DFT results

| compound | symmetry | theory | result |
|---|---|---|---|
| cubic platinum aluminum germanide PtAlGe | F-43m | DFT-PBEsol | magnetic moment 0.00 μB per atom |
| trigonal ordered Hg0.5Cd0.5Te | P3m1 | DFT-r2SCAN | lattice thermal conductivity along c at 300 K by the Boltzmann equation in r2SCAN 1.09 W/(m K) |
| orthorhombic Sr3CaB8O16 | Pba2 | DFT-r2SCAN | magnetic moment 0.00 μB per atom |
| Mg2ZnBN3 | P63/mmc | HSE06 with spin-orbit coupling where it matters, averaged at 300 K, over all directions | mean hole mass in HSE06 0.89 mₑ |